crystal  space group  case  functional  result
Zr2VZn  P4/mmm, tetragonal  using the Ti2VZn cell parameters  DFT-r2SCAN  average nearest-neighbour interatomic distance 2.698 Å; average Zr-site bond length (14 nearest neighbors) 2.887 Å
TaPt5  C2/m, monoclinic  (001)-plane biaxial strain: +3%, cell clamped out of plane  DFT-r2SCAN  average nearest-neighbour interatomic distance 2.778 Å; minimum first-shell coordination distance d_min of Pt 2.757 Å; longest Pt–X distance (X = first-shell neighbor) 3.006 Å
TaNbAs2O10  Amm2, orthorhombic  using the TaNbV2O10 cell parameters  DFT-r2SCAN  average nearest-neighbour interatomic distance 1.775 Å; average As-site bond length (5 nearest neighbors) 1.777 Å
FePtNi10  C2/m, monoclinic  ε = -2.4% along [010], all other strain components zero  DFT-r2SCAN  average nearest-neighbour interatomic distance 2.439 Å; minimum first-shell coordination distance d_min of Pt 2.481 Å; longest Pt–X distance (X = first-shell neighbor) 2.534 Å
Mo3N  R-3c  on the lattice of Ti3N  DFT-r2SCAN  average nearest-neighbour interatomic distance 2.098 Å; average Mo-site bond length (2 nearest neighbors) 2.098 Å
Ba3Mn2O5  Immm  on the lattice of Ba3Cu2O5  DFT-r2SCAN  average nearest-neighbour interatomic distance 2.179 Å; average Mn-site bond length (4 nearest neighbors) 1.986 Å
Ti2InN  R-3m, rhombohedral  using the Hf2InN cell parameters  DFT-r2SCAN  average nearest-neighbour interatomic distance 2.407 Å; average Ti-site bond length (3 nearest neighbors) 2.134 Å
ruthenium(IV) oxide (RuO2)  Pnnm, orthorhombic  using the RuN2 cell parameters  DFT-r2SCAN  average nearest-neighbour interatomic distance 1.896 Å; avg. 1NN shell distance (O site) 1.896 Å
Na2ScO6Br  R-3, rhombohedral  using the Na2ScO6I cell parameters  DFT-HSE06  average nearest-neighbour interatomic distance 1.953 Å; average Br-site bond length (6 nearest neighbors) 1.782 Å
vanadium diboride (VB2)  R-3m, rhombohedral  ε = +1.6% along [0001], all other strain components zero  DFT-r2SCAN  average nearest-neighbour interatomic distance 1.879 Å; minimum first-shell coordination distance d_min of B 1.694 Å; longest B–X distance (X = first-shell neighbor) 1.790 Å
Bi4Te3S3  Pmn2_1, orthorhombic  strained +2.25% in shear between [010] and [100]  r2SCAN+D3(BJ)  average nearest-neighbour interatomic distance 2.756 Å; minimum first-shell coordination distance d_min of Te 2.897 Å; longest Te–X distance (X = first-shell neighbor) 3.367 Å
Cd2Fe3Si  R-3m, rhombohedral  (0001)-plane biaxial strain: +2.4%, cell clamped out of plane  DFT-r2SCAN  average nearest-neighbour interatomic distance 2.564 Å; minimum first-shell coordination distance d_min of Fe 2.440 Å; longest Fe–X distance (X = first-shell neighbor) 3.003 Å
Ga7AsSb6  R3m, rhombohedral  using the In7AsSb6 cell parameters  DFT-r2SCAN  average nearest-neighbour interatomic distance 2.784 Å; average Ga-site bond length (4 nearest neighbors) 2.813 Å
CuNiGe3O8  Cm, monoclinic  (100)-plane biaxial strain: -2.25%, cell clamped out of plane  DFT-HSE06  average nearest-neighbour interatomic distance 1.862 Å; minimum first-shell coordination distance d_min of O 1.803 Å; longest O–X distance (X = first-shell neighbor) 2.081 Å
D03 Cu3Al  -  (111)-plane biaxial strain: +2%, cell clamped out of plane  DFT-r2SCAN  average nearest-neighbour interatomic distance 2.504 Å; minimum first-shell coordination distance d_min of Cu 2.503 Å; longest Cu–X distance (X = first-shell neighbor) 2.549 Å
tetragonal SrTiO3  I4/mcm  +1.2% shear strain between [110] and [001]  DFT-HSE06  average nearest-neighbour interatomic distance 2.091 Å; minimum first-shell coordination distance d_min of Ti 1.948 Å; longest Ti–X distance (X = first-shell neighbor) 1.950 Å
Ru6GeSi2  P-62m  on the lattice of Pd6GeSi2  DFT-PBEsol  average nearest-neighbour interatomic distance 2.493 Å; avg. 1NN shell distance (Ru site) 2.668 Å
CaMnSe2O8  C2/m, monoclinic  using the CaMnS2O8 cell parameters  DFT-HSE06  average nearest-neighbour interatomic distance 1.723 Å; average Se-site bond length (4 nearest neighbors) 1.627 Å
Ag2TiInO4  C2/m, monoclinic  using the Ag2CrInO4 cell parameters  DFT-PBEsol  average nearest-neighbour interatomic distance 2.052 Å; average Ti-site bond length (6 nearest neighbors) 2.038 Å
Co2Fe3  C2/m, monoclinic  (001)-plane biaxial strain: +2.4%, cell clamped out of plane  DFT-r2SCAN  average nearest-neighbour interatomic distance 2.462 Å; minimum first-shell coordination distance d_min of Fe 2.462 Å; longest Fe–X distance (X = first-shell neighbor) 2.540 Å
SrCd2O3  Immm, orthorhombic  using the SrZn2O3 cell parameters  DFT-r2SCAN  average nearest-neighbour interatomic distance 2.129 Å; average Cd-site bond length (5 nearest neighbors) 2.131 Å
Mo2Si3C5  R3m  -1.5% uniaxial strain along [0001], other dimensions held  DFT-r2SCAN  average nearest-neighbour interatomic distance 1.908 Å; minimum first-shell coordination distance d_min of Si 1.869 Å; longest Si–X distance (X = first-shell neighbor) 1.924 Å
GeSi5C6  Pmm2, orthorhombic  using the SnSi5C6 cell parameters  DFT-r2SCAN  average nearest-neighbour interatomic distance 1.923 Å; average Ge-site bond length (4 nearest neighbors) 1.997 Å
calcium peroxide (CaO2)  C2/c, monoclinic  ε = +3% along [010], all other strain components zero  DFT-r2SCAN  average nearest-neighbour interatomic distance 1.796 Å; minimum first-shell coordination distance d_min of O 1.493 Å; longest O–X distance (X = first-shell neighbor) 1.493 Å